With RPBE, we obtain for an isolated Cu adatom on W(110) whose top layer contains Pt at a fraction of 1/4 (remark: the same calculation in r2SCAN+rVV10 missed its lab check on metal adatoms; the added element's arrangement is assumed) an adsorption energy from the free atom (negative if bound) of -2.983 eV. Calculations on a single O adatom on Al(111) with DFT (PBEsol) (remark: not checked against measurements) yield an adsorption energy from the free atom (negative if bound) of -7.831 eV. Calculations on Nb_1 on Mo(110) with DFT (PBEsol) (remark: the same calculation in r2SCAN+rVV10 missed its lab check on metal adatoms) yield an adsorption energy from the free atom (negative if bound) of -6.808 eV. With r²SCAN+rVV10, we obtain for a single Ru adatom on one pseudomorphic layer of Ag grown on Pt(111) (remark: this method missed its lab check on metal adatoms; the slab's magnetism may be an artefact; the added element's arrangement is assumed) an adsorption energy from the free atom (negative if bound) of -2.920 eV. With RPBE, we obtain for a single Mo adatom on one layer of pseudomorphic W on Ru(0001) (remark: the same calculation in r2SCAN+rVV10 missed its lab check on metal adatoms; the added element's arrangement is assumed) an adsorption energy from the free atom (negative if bound) of -5.081 eV. Calculations on a homoepitaxial Cu adatom on Cu(111) under 1.5% biaxial tensile strain with r²SCAN+rVV10 (remark: this method missed its lab check on metal adatoms) yield an adsorption energy from the free atom (negative if bound) of -3.187 eV. With DFT (PBEsol), we obtain for a single Mo adatom on V(110) (remark: the same calculation in r2SCAN+rVV10 missed its lab check on metal adatoms) an adsorption energy from the free atom (negative if bound) of -5.896 eV. Calculations on a single iridium adatom on the silicon (100)-(2×1) surface with one chlorine atom bonded to every dimer atom with HSE06+D3(BJ)//r²SCAN+rVV10 (remark: the same calculation in r2SCAN+rVV10 missed its lab check on metal adatoms; the adatom is metastable, as it's lower once it enters or rearranges the surface; it lies within the top layers, so is no ordinary adatom) yield an adsorption energy from the free atom (negative if bound) of -5.487 eV. With RPBE, we obtain for a single Ir adatom on fcc Co(111) (remark: the same calculation in r2SCAN+rVV10 missed its lab check on metal adatoms) an adsorption energy from the free atom (negative if bound) of -5.087 eV. Calculations on a single iridium adatom on iridium (111) with magnesium on a quarter of the top-layer lattice sites with DFT (PBEsol) (remark: the same calculation in r2SCAN+rVV10 missed its lab check on metal adatoms; the added element's arrangement is assumed) yield an adsorption energy from the free atom (negative if bound) of -6.876 eV. With rev-vdW-DF2, we obtain for a single Mo adatom on bare MgO(100) (remark: the same calculation in r2SCAN+rVV10 missed its lab check on metal adatoms) an adsorption energy from the free atom (negative if bound) of -0.596 eV. Calculations on a single Rh adatom on Rh(111) under 3% of biaxial tension with RPBE (remark: the same calculation in r2SCAN+rVV10 missed its lab check on metal adatoms; the program warned about an electronic state; functionals disagree on its spin) yield an adsorption energy from the free atom (negative if bound) of -3.840 eV.